r²SCAN-D4//ωB97X-D3(BJ) gives the gas-phase oxidative addition PtCl2(CO) + Si2H6 → Pt(SiH3)2Cl2(CO) (remark: the same calculation in ωB97M-V missed its lab check on activation energies) a ΔH‡(298 K) relative to separated reactants on the singlet surface of -77.4 kJ/mol.

HSE06 on r²SCAN geometries predicts that a Ga atom (bonded to 4 O; 3.03 Å from the defect) at interstitial H (charge -1; as a hydroxyl; nearest metals In at 2.4 Å, In at 2.4 Å, In at 2.5 Å, In at 2.9 Å and Ga at 3.0 Å) in amorphous indium gallium zinc oxide with an atomic ratio of In:Ga:Zn = 4:1:1 (remark: such values missed their lab check; a learned potential made the glass; metals trap two of the electrons, and in HSE06 such forms are almost never as stable as charge +1; includes a lasting rearrangement of the glass) has a ⁷¹Ga quadrupole coupling constant (C_Q) of 6.2 MHz.

r²SCAN-D4//ωB97X-D3(BJ) gives the gas-phase dissociation PGMEA → CH3OCH2C(CH3)OC(O)CH3 + H (parent molecule: 1-methoxy-2-propyl acetate) (remark: not checked against measurements) a BDE at 0 K of 3.90 eV.

LAK on r²SCAN geometries predicts that an O atom (bonded to 3 Ga; 3.35 Å from the defect) at interstitial H (charge +1; as a hydroxyl; nearest metals In at 2.5 Å, Ga at 2.5 Å, In at 2.6 Å, Ga at 3.0 Å and Ga at 3.0 Å) in amorphous indium gallium zinc oxide with an atomic ratio of In:Ga:Zn = 1:2:1 (remark: such values missed their lab check; a learned potential made the glass; includes a lasting rearrangement of the glass) has a ¹⁷O quadrupolar coupling constant C_Q of 5.04 MHz.

r2SCAN meta-GGA predicts that the N_i–Al_Ga complex in gallium nitride (charge -1, C1 symmetry, local vibrational mode: the 8th highest of 8, in a phonon gap) has a fraction of the mode's kinetic energy localized on the defect's Al atom of 0.35, a fraction of the mode's kinetic energy localized on the defect's N atom of 0.10, a kinetic energy distribution (KED) fraction for one gallium atom 2.12 Å from the defect's nitrogen of 0.08, a fractional contribution of a nearby gallium atom to the kinetic energy of the mode (greater of 2 such contributions) of 0.07, a fractional contribution to the mode's kinetic energy from the larger contributor of 2 nitrogen atoms 1.93 Å from the defect's aluminum of 0.06 and a normalised kinetic energy distribution (KED) weight in the mode for a neighbouring N atom 1.49 Å away from the defect's N of 0.05.

r²SCAN + transition-state theory with r²SCAN vibrations gives AlCu (C2/m) (0.2 at.% Cu-rich, unit cell with β = 125°) (remark: this method missed its lab check on diffusion in compounds; leaves out a mechanism that could be faster; a lower path may exist) an activation energy for net-transport (non-tracer) diffusion of Cu along the c axis at 300 °C of 2.02 eV, a log10 of the mass-transport (non-tracer) diffusion coefficient of Cu along the c axis in cm²/s at 100 °C of -27.7, a log10 of the mass-transport (non-tracer) diffusion coefficient of Cu along the c axis in cm²/s at 300 °C of -18.3, a log10 of the mass-transport (non-tracer) diffusion coefficient of Cu along the c axis in cm²/s at 400 °C of -15.7, a pre-exponential factor of the net-transport (non-tracer) diffusion coefficient of Cu along the c axis of 0.3 cm²/s and an activation volume for net-transport (non-tracer) diffusion of Cu along the c axis of 0.53 atomic volumes.

rev-vdW-DF2//r²SCAN+rVV10 gives the reaction OH* + Si(OH)(OtBu)3 → C12H27O4Si* + H2O (Si(OH)(OtBu)3 = tris(tert-butoxy)(hydroxy)silane) on methylated a-SiO2 slab modeling SiOCH, bearing 2.8 Si-CH3 groups and 1.4 OH groups per nm² (cell footprint 1.45 nm²) (remark: r2SCAN+rVV10 missed its lab check on barriers; one patch of a glass that a learned potential made; the slab may have a lower form) an activation energy from the adsorbed state of 1.46 eV and a transition-state energy relative to the separated reactants of 0.47 eV.

r²SCAN+rVV10 gives an Al atom (bonded to 3 C, and to O of the surface) of intact adsorbed AlMe3 on bare a-InGaZnO4 (surface coverage 0.86 nm⁻²) (remark: one small patch, and a learned potential made the glass; at best metastable, as a reacted form is lower) a shortest Al-C bond distance of 1.95 Å, a d_max(Al–C) of 2.11 Å, an aluminum–oxygen bond distance to the surface of 1.80 Å and a height relative to the topmost heavy atom of the surface before adsorption of 1.1 Å.

rev-vdW-DF2//r²SCAN+rVV10 predicts that the reaction HCl(g) → HCl(surface, split or whole) on initially clean rutile TiO2(110) with 5.2 adsorbed HCl molecules per nm² (simulation cell with a 1.15 nm² cross-section parallel to the surface) (remark: not checked against measurements; a rebuilt layer, which a real surface needn't reach; sensitive to the slab's thickness) has a mean reaction energy between zero coverage and this coverage of -1.03 eV and an average ΔE of reaction over the coverage range from 3.5 per nm² to the present coverage of -0.79 eV.

scalar-relativistic r²SCAN predicts that an isolated pair of neutral Mn and Cd atoms (lowest electronic state found, classical scattering by the repulsive part of the potential, by centre-of-mass energy) (remark: not checked against measurements) has a σ_m at 100 eV of 4.34 Å², a σ_m at 300 eV of 2.61 Å², a σ_m at 1000 eV of 1.41 Å² and a σ_m at 3000 eV of 0.753 Å².

DD-r²SCAN predicts that Fe on Al's site in alpha-Al2O3 (R-3c) (in its lowest form at each charge) (remark: the supercell may bias an open shell's anisotropy; not checked against measurements) has an algebraically smallest eigenvalue of P_ij, the elastic dipole tensor, in the 0 charge state (positive if the crystal expands) of 6.5 eV, an intermediate principal elastic dipole component, charge 0 (sign convention: positive = expansive) of 7.8 eV and a largest principal value of the elastic dipole tensor in charge state 0 (positive for lattice expansion) of 7.8 eV.

r²SCAN ΔSCF on r²SCAN+rVV10 geometries predicts that an F atom (bonded to N of the surface) of reacted F2 (split into F (on N) and F (on Si)) on β-Si3N4(0001) with 6.0 F and 6.0 NH per nm² (surface coverage 0.67 nm⁻²) (remark: not checked against measurements; other products may be lower; less sure, as electrons probably drifted into a level that the hole pulls down) has a F 1s binding energy minus that of F bonded to F in gaseous F2 of -5.97 eV and a final-state contribution to the F 1s core-level shift relative to F bonded to F in gas-phase F2 of -4.03 eV.

ωB97M-V without VV10//ωB97X-D3(BJ) gives gaseous IrCp(CO) (name: carbonyl(cyclopentadienyl)iridium) (remark: a ground state's spin is unsure) a μ of 2.92 D.

PBEsol (partly with r²SCAN force constants) + T-matrix and Boltzmann transport predicts that N_C in cubic diamond (carbon) (defects of charge -1 at 1 × 10²⁰ cm⁻³, no scattering by free electrons or holes) (remark: the same calculation in r2SCAN missed its lab check on dopants that give free carriers; from a small supercell, whose images affect the defect strongly) has an average phonon-defect scattering rate at 4 THz due to force-constant changes only of 0.21 ns⁻¹, an average phonon-defect scattering rate at 6 THz due to force-constant changes only of 1.2 ns⁻¹, an average phonon-defect scattering rate at 8 THz due to force-constant changes only of 4.8 ns⁻¹, an average phonon-defect scattering rate at 12 THz due to force-constant changes only of 45 ns⁻¹, an average phonon-defect scattering rate at 16 THz due to force-constant changes only of 110 ns⁻¹ and an average phonon-defect scattering rate at 24 THz due to force-constant changes only of 62 ns⁻¹.

r2SCAN meta-GGA predicts that an O atom (bonded to 1 In and 3 Zn; 2.75 Å from the defect) at an O vacancy holding one H (charge +1; as H on metal; the missing O was bonded to 1 In and 3 Zn; nearest metals In at 1.9 Å, Zn at 2.0 Å, Zn at 2.0 Å, Zn at 2.3 Å and Zn at 3.4 Å) in a-In-Zn-O (cation ratio In:Zn = 1:3) (remark: not checked against measurements; a learned potential made the glass; includes a lasting rearrangement of the glass; without the cell's charged background, about 0.2 eV higher per unit of positive charge; with the core hole its sign may differ) has an initial-state oxygen 1s core-electron binding energy minus its mean value in the film without defects of -0.16 eV and an O 1s BE shift (initial state only, same atom, defective minus pristine) of -0.11 eV.

r2SCAN meta-GGA gives wz-Al0.75Sc0.25N with Zr and compensating vacancies on 18.8% and 6.25% of the cation lattice sites, respectively (unstressed, disorder represented by a single Al24Sc12Zr9N48 quasirandom cell) a c-axis longitudinal speed of sound under open-circuit conditions of 7.39 km/s.